Within r2SCAN+rVV10, orthorhombic dicalcium cuprate (Immm, orthorhombic) is found to have a formation energy of -2.47 eV/atom.
Within r2SCAN with independent particles and HSE06's gap, where absorption reaches 1 per μm, LuGaO3 (P63/mmc) (gap: HSE06, wavelength: 589, thickness: 500) (remark: by direct transitions alone, 0.36 eV above the indirect gap) is found to have a photon energy at which absorption reaches 1 per μm of 4.60 eV.
As measured, MnTiO3 (R-3) has a density of 4.54 g/cm³ (pyrophanite). Within r2SCAN+rVV10, pyrophanite (manganese metatitanate) (R-3, rhombohedral) is found to have a density of 4.70 g/cm³, an energy above competing phases of -45 meV/atom and a cohesive energy of 6.26 eV/atom.
Within r²SCAN, CsMn2FeSe4 (P2) is found to have a formation energy of -0.97 eV/atom.
alpha-lead difluoride (Pnma, orthorhombic) was studied in GGA-PBE, where its net magnetic moment equals 0.00 μB/atom.
Within GGA-PBE, Lu3O3(BO3) (Cmc21) is found to have a density of 8.62 g/cm³ and a cohesive energy of 6.94 eV/atom.
Within r²SCAN, tetragonal YMnAl (P4_122, tetragonal) is found to have a net magnetic moment of 0.00 μB/atom.
rhombohedral TlLuSe2 (R-3m, rhombohedral) was studied in HSE06+D3, where its net magnetic moment equals 0.00 μB/atom.
YFe6Co7 (R-3c) was studied in r²SCAN, where its density equals 7.67 g/cm³, its energy above competing phases equals 118 meV/atom, its cohesive energy equals 4.74 eV/atom and its states at Fermi level equals 0.61 per eV per atom.
orthorhombic tin(IV) dichloride difluoride (Cmce, orthorhombic) was studied in HSE, where its theoretical band gap equals 3.94 eV.
LaNi2B6 (Immm) was studied in r²SCAN, where its net magnetic moment equals 0.00 μB/atom.
UTa4C5 (R-3m) was studied in the free ion's multiplets, where its free f ion's effective moment at 300 K equals 3.7 μB.